Calculated properties

Calculations on Al/Mo co-doped tetragonal HfO2 (P42/nmc) with 6.25% Al and 3.12% Mo on the cation sites (fully relaxed, single Hf29Al2MoO64 SQS) with r2SCAN (remark: not checked against measurements; the tetragonal cell is distorted, and is tetragonal only on average) yield a short lattice constant of the pseudocubic cell of 5.047 Å, a median of the three pseudocubic lattice parameters of 5.075 Å and a largest pseudocubic lattice parameter of 5.253 Å.

With HSE06 on r²SCAN+rVV10 geometries, we obtain for polar Pca2₁ HfO2 with anion-site N at 3.12% and charge-compensating O vacancies at 1.56% of the O sites (biaxially strained (-2%) (001) film, Hf32O61N2 cell, single-domain reversal with the polar and non-polar spacer layers swapping roles) (remark: not checked against measurements) a switching barrier E_b of 82.3 meV per formula unit.

With harmonic transition-state theory on RPBE//rev-vdW-DF2, we obtain for the reaction Pt(MeCp)(CH3)3* + H* → Pt(CH3)3* + MeCpH* on Pt(111) (MeCpH: 1-methylcyclopentadiene) (remark: only an estimate, as no saddle converged) a log₁₀(k_1/s⁻¹), forward step, per site with θ = 1 for each adsorbed reactant, T = 200 °C of 2.6, a log₁₀(k_1/s⁻¹), forward step, per site with θ = 1 for each adsorbed reactant, T = 300 °C of 4.5, a log₁₀(k_1/s⁻¹), forward step, per site with θ = 1 for each adsorbed reactant, T = 400 °C of 5.8 and a base-10 logarithm of the per-site reverse rate constant in s⁻¹ at 300 °C and unit coverages of -8.0.

With PBEsol on HSE06 geometries, we obtain for a S-on-N substitution neighboring the B vacancy in BN (boron nitride) in #216 (charge +1, spin 1/2, about Cs symmetry, nucleus: S with 3 B at 1.88 to 1.89 Å, part of the defect, 2.37 Å from the atom with the most spin) (remark: may be spin-contaminated) a ³³S nuclear quadrupole coupling constant of -20.5 MHz and an atomic spin population (Voronoi partitioning) of 0.049 electrons.

With DD-r²SCAN, we obtain for C on Ge's site next to N on Ge's site in diamond-cubic Ge in Fd-3m (net spin 0 μB at charge -1 and 1 μB at charge -2, in a metastable form at charge -1) (remark: it has rearranged away from the named sites; one charge is never the lowest (negative U); depends on the cell's size; such values missed their lab check) a reorganisation energy λ for q = -1, starting at the q = -2 equilibrium geometry of 0.04 eV, a HR factor, q = -1, starting at the q = -2 geometry of 4.8, a ħω_eff, charge state q = -1, along the -1/-2 configuration coordinate of 9 meV, a reorganisation energy λ for q = -2, starting at the q = -1 equilibrium geometry of 0.07 eV, a HR factor, q = -2, starting at the q = -1 geometry of 6.2 and a ħω_eff, charge state q = -2, along the -1/-2 configuration coordinate of 11 meV.

Calculations on a Mn-on-Ga substitution neighboring a Be interstitial defect in hexagonal gallium nitride (charge +1, Cs symmetry, local vibrational mode: the 7th highest of 7, in a phonon gap) with r2SCAN yield a squared amplitude of the normalised mass-weighted eigenvector on one N atom at a distance of 1.73 Å from the defect Be of 0.38, a fractional contribution of the defect's beryllium atom to the kinetic energy of the mode of 0.20, a proportion of the vibrational mode's kinetic energy carried by an N neighbour 1.66 Å away from the Be of the defect (greater share of 2 such neighbours) of 0.13, a KE(N)/KE(mode) for N at 1.66 Å from defect Be (lower ratio of 2 such atoms) of 0.12, a fraction of the mode's kinetic energy on a Mn atom 2.28 Å from the defect's Be atom of 0.06 and an angle between the c axis and the displacement of the defect Be atom of 55 degrees.

Calculations on a monolayer of SnS2 atop a polar In2Te3 monolayer isostructural with α-In2Se3 ((2×2)/(√3×√3)R30° supercell, polar layer strained to match, polarization pointing away from SnS2 on its octahedral side) with rev-vdW-DF2 (remark: not checked against measurements; rough, as the gap is nearly or fully closed) yield a valence-band offset ΔE_v (SnS2 minus polar layer) of -1.368 eV, a valence band edge E_v of SnS2 referenced to the vacuum level beneath the polar layer of -5.967 eV, a CB offset of SnS2 measured from the polar layer's CB edge of -0.466 eV and a SnS2 CBM referenced to the vacuum level on the polar-layer side of -4.536 eV.

With PBEsol on HSE06 geometries, we obtain for C on N's site next to Sc on Al's site in wurtzite AlN in P63mc (charge 0, spin 1/2, about C3v symmetry, nucleus: Al with 4 N at 1.90 to 1.91 Å, 2.84 Å from the atom with the most spin) a ²⁷Al quadrupolar coupling constant of 2.71 MHz and an atomic spin population (Voronoi partitioning) of 0.003 electrons.

Calculations on a Ti-on-Ni substitution in Ni3Si (trinickel silicide) in #221 (chemical potentials bounded by the elemental phases or spontaneous vacancy formation, competing compounds not considered) with r2SCAN (remark: not checked against measurements) yield a Ti impurity formation energy in the Ni-rich limit, referenced to bulk Ti of -0.10 eV and a Ti impurity formation energy in the Si-rich limit, referenced to bulk Ti of -0.68 eV.

With r2SCAN, we obtain for an ordered alloy formed by replacing 1 out of every 8 In atoms with B in InP (indium phosphide) in #216 (cell formula In7BP8, SG F-43m, charge 0, tensile axis [111], other σ_ij = 0) (remark: the structure may change to another form before the highest stress) a true stress at 20.3% elongation of 10.8 GPa, a true stress at 21.4% elongation of 10.8 GPa, a true stress at 22.8% elongation of 10.8 GPa and a true stress at 25.3% elongation of 9.99 GPa.

With HSE06 ΔSCF on r²SCAN+rVV10 geometries, we obtain for a Cl atom (bonded to 2 Hf of the surface) of reacted TaCl5 (split into Cl4Ta (on Hf and O) and Cl (on Hf)) on bare monoclinic HfO2(001) (coverage 0.95 per nm²) (remark: its lab check passed, but had no case like this; the surface is metastable, as it has a lower form; other products may be lower) a BE(Cl 2p3/2) relative to E_vac of the surface prior to adsorption (single-line experimental calibration) of 204.36 eV.

Calculations on a vacancy on an N site with Cl incorporated, near the interface of SiO2 on Si3N4 (z = 1.1 Å into amorphous SiO2, with z = 0 at interface 1) with HISS (remark: one site in one model; the same calculation in HSE06 missed its lab check) yield an ε(+2/0) − E_VBM, a-Si3N4 of 2.60 eV.

Calculations on Cl interstitial migration in Ni2Al3 in #164 ((001) in-plane, fastest direction overall, Cl2 gas at 1 bar, extrapolated from infinite dilution assuming no compound forms) with r²SCAN + harmonic transition-state theory (remark: not checked against measurements; the lowest interstitial has a host atom off its site, which may take a high barrier to reach; in the undisturbed crystal it would dissolve less, bind to vacancies much more strongly and perhaps move faster; one hop wasn't confirmed by a DFT saddle, so a barrier may be higher; reaching this path from the most stable site may cost more) yield a log10 permeability in atoms/(m·s) at 100 °C of -24.6, a log10 permeability in atoms/(m·s) at 400 °C of -5.6 and a log10 permeability in atoms/(m·s) at 800 °C of 3.2.

With r²SCAN+rVV10, we obtain for an N atom (in C4H12NSi; bonded to 2 C and Si) of reacted SiMe3(NMe2) (split into C4H12NSi (on C) and CH3 (on C)) on clean diamond C(100)(2×1), symmetric-dimer reconstruction (adsorbed at an areal density of 0.99/nm²) (remark: other products may be lower) a bonded N–C distance of 1.46 Å, a bonded N–Si distance of 1.79 Å and a perpendicular height above the outermost heavy atom of the adsorbate-free substrate of 2.1 Å.

With r²SCAN-D4/SMD//B3LYP-D4 with no outer waters, we obtain for the aqueous conversion of [Sn(SO4)(OH)(H2O)2]⁻ (distorted seesaw, singlet, ligand bound by 1 sulfuryl O) to [Sn(SO4)(OH)(H2O)]⁻ (trigonal pyramidal, singlet, ligand bound by 1 sulfuryl O) (balanced by liquid water; ligand, in any protonation state: sulfate) (remark: not checked against measurements) a standard ΔG at 25 °C of -8.2 kJ/mol.

With LAK on r²SCAN geometries, we obtain for a Zn atom (bonded to 4 O; 3.37 Å from the defect) at interstitial H (charge -1; as H on metal; nearest metals Ga at 1.6 Å, Zn at 2.0 Å, Ga at 3.1 Å, Zn at 3.1 Å and Zn at 3.2 Å) in a-GaZnO (Ga:Zn = 5:1) (remark: such values missed their lab check; a learned potential made the glass; usually not the lowest form at this charge; includes a lasting rearrangement of the glass) a ⁶⁷Zn quadrupole coupling constant (C_Q) of 12.2 MHz.

With RPBE, we obtain for a 4-atom Sn cluster on θ-TaN(0001), with a full layer of NH in the places of the next N (unreacted with the surface) (remark: the same calculation in r2SCAN+rVV10 missed its lab check; a lower flat form between the capping groups may have been missed; an idealized termination) a ΔE(upright or heaped − flat-lying) of 0.32 eV.

Calculations on the reaction AlH3(N(CH3)3)* → AlH3* + N(CH3)3* on Al-terminated γ-TiAl(110) precovered with 7.3 Br per nm² (in-plane cell area 1.37 nm²) with optB88-vdW//rev-vdW-DF2 (remark: the same calculation in rev-vdW-DF2 missed its lab check on clean surfaces' barriers; the layer has a lower arrangement that the search missed; the barrier may be too high, as the path starts above the reactants' lowest state; the saddle has no imaginary mode on a rigid slab; the surface itself rearranges; counts from the reactant's rearranged layer; the top may be too high, as its layer is in a higher form than the reactant's; may include a further rebuilding of the surface; any barrier to entering the layer is left out) yield a transition-state energy relative to the gas-phase reactant of -0.84 eV.

Calculations on t-HfO2 (P42/nmc) doped with N and H at 1.56% and 1.56% of the anion positions, respectively (Hf32O62NH supercell, zero stress) with r²SCAN+rVV10 (remark: not checked against measurements) yield a short lattice constant of the pseudocubic cell of 5.047 Å, a median of the three pseudocubic lattice parameters of 5.047 Å and a largest pseudocubic lattice parameter of 5.167 Å.

Calculations on the reaction Si-H* + VO(OiPr)3 → Si-VO(OiPr)2* + iPrOH (ligand exchange on a hydrogen-ended surface) on H-covered Si(100)-(2×1) at 1 ML (one H per dimer atom) (A = 1.18 nm² per surface cell) with HSE06-D3(BJ)//r²SCAN+rVV10 with a ωB97M-V cluster correction (remark: not checked against measurements; crowded by its periodic images) yield a barrier height referenced to the adsorbed state of 1.70 eV, an E_TS − E(separated reactants) of 0.87 eV, a backward barrier from the adsorbed products of 0.77 eV and a max(E_j − E_i) over all states i and later states j of the reaction path, including the desorbed state of 1.70 eV.

Calculations on *PH2 → *PH + *H on the Al/Ru-terminated RuAl(110) facet with r²SCAN+rVV10//rev-vdW-DF2 (remark: the same calculation in rev-vdW-DF2 missed its lab check; the saddle is mainly another motion than the bond's breaking; the slab's lower magnetic state isn't used) yield an activation energy from the adsorbed reactant of 0.44 eV.

Calculations on a F-on-S substitution neighboring a Se-on-S substitution in 2H-molybdenum disulfide (2H polytype, at the measured lattice, charge +1, atom: F with 3 Mo at 2.21 Å and 1 S at 2.80 Å, part of the defect) with PBEsol ΔSCF on r²SCAN geometries (remark: such values missed their lab check, which had only other elements; less sure, as charge may have moved towards the hole) yield a F 1s BE shift referenced to the fluorine-on-sulfur defect with charge -1 of 2.48 eV.

With HSE06 ΔSCF, we obtain for an N atom (bonded to 1 Si at 1.68 Å and 3 Ga at 1.98 to 2.04 Å; bonded to the added Si; 1.5 Å into the GaN from the interface at the Ga face (0001) of GaN) at a Ga dangling bond (backed by three N) with Si in place of the Ga (charge +2; 1.3 Å into the GaN from the interface at the Ga face (0001) of GaN) in a stack of SiO2 on the polar faces of GaN (remark: atoms' shifts narrowly missed their lab check; one small model of the interface) an E_B(N 1s, with defect) − E_B(N 1s, same atom without defect) of 2.07 eV.

Calculations on a La-on-Al substitution neighboring the O vacancy in sapphire (alumina) (charge +2, atom: Al with 5 O at 1.75 to 1.94 Å, 2.2 Å from the defect) with r2SCAN yield a net Bader charge on Al in the ground state of 2.46 e and a defect-induced change in the Bader charge on aluminum of -0.05 e.

With HSE06-D3(BJ)//r²SCAN+rVV10, we obtain for the reaction PH2C(CH3)3(g) → PHC(CH3)3* + H* (dissociative adsorption) at the two atoms of one dimer (bare As and bare As) on adsorbate-free GaAs(001)-β2(2×4) (at a top dimer, A_cell = 2.55 nm²) (remark: r2SCAN+rVV10 missed its lab check on barriers; the adsorbed state is at another site) a barrier height referenced to the adsorbed state of 1.84 eV.

With r²SCAN-D4//ωB97X-D3(BJ), we obtain for an intermediate of the gas-phase abstraction Ti(N(CH3)2)2Cl2 + H → Ti(N(CH3)2)2Cl + HCl (doublet, with both the old and the new bonds, off the path) (remark: not checked against measurements) an enthalpy at 298 K with respect to the infinitely separated reactants of -6.1 kJ/mol.

Calculations on a freestanding (001) thin film (t = 0.4 nm) of Pt2Si (diplatinum silicide) in #139 (3 atomic layers thick, Si-terminated top and bottom, current in the [010] direction at 300 K) with PBEsol + non-self-consistent spin-orbit coupling on rescaled r²SCAN geometries (remark: not checked against measurements) yield a ballistic Landauer conductance per unit width at μ − E_F = -0.2 eV of 1.77 G₀/nm, a ballistic Landauer conductance per unit width at μ − E_F = -0.1 eV of 1.39 G₀/nm, a ballistic Landauer conductance per unit width at μ − E_F = +0.1 eV of 1.58 G₀/nm and a ballistic Landauer conductance per unit width at μ − E_F = +0.2 eV of 1.37 G₀/nm.

With r²SCAN+rVV10, we obtain for the removal of one surface atom as H2O(g) on surface-hydroxylated (111)-oriented MgO with 13.1 OH/nm² in bridging positions, modified by adsorption of 2.2 HCl/nm² (surface area of 0.92 nm² per cell) (remark: not checked against measurements; an upper bound) a minimum removal energy over the sites sampled, any ligands coming from the surface of 0.92 eV.

Calculations on a Si dangling bond (backed by two O and one Si) with P in place of the Si near the interface of SiO2 on Si(001) (model 2) (z = 0.9 Å into amorphous SiO2, with z = 0 at interface 1) with HISS (remark: one site in one model; shallow levels aren't counted) yield a stable defect charge state q from VBM to CBM of Si of 0.00 e.

Calculations on a Ru-on-Ti substitution in antiferrodistortive strontium titanate (charge +2, spin 1, about C1 symmetry, nucleus: O with 1 Ru at 1.87 Å, 1 Ti at 2.12 Å and 3 Sr at 2.71 to 2.81 Å, 1.87 Å from the atom with the most spin) with PBEsol on HSE06 geometries (remark: some of the distortion may be the host's own) yield an isotropic ¹⁷O HFCC of -1.02 MHz, an axial component of the ¹⁷O hyperfine tensor, (A∥ − A_iso)/2 of -8.72 MHz and an atomic spin population (Voronoi partitioning) of 0.100 electrons.

Calculations on SiH3N(CH3)2 on the Si-terminated RhSi(011) surface (MnP type, axes b < a < c) with a precoverage of 12.6 Si per nm² (in-plane cell area 1.58 nm²) with rev-vdW-DF2 (remark: the search may have missed a lower arrangement of the layer) yield a shortest interfacial N–Si bond, adsorbate N to surface Si of 2.05 Å, a longest C-N bond length in the adsorbate of 1.50 Å, an adsorbate N–Si bond length of 1.83 Å and a longest Si-H bond length in the adsorbate of 1.49 Å.

With binary-encounter-Bethe (BEB) theory on G0W0 levels//ωB97X-D3(BJ), we obtain for gaseous Ge(O)Me (name: methyloxogermanium) (remark: not checked against measurements) a total electron ionization cross section at 10 eV of 0.0728 Å², a total electron ionization cross section at 12 eV of 0.468 Å², a total electron ionization cross section at 15 eV of 1.39 Å², a total electron ionization cross section at 20 eV of 3.31 Å², a total electron ionization cross section at 30 eV of 5.92 Å² and a total electron ionization cross section at 50 eV of 8.00 Å².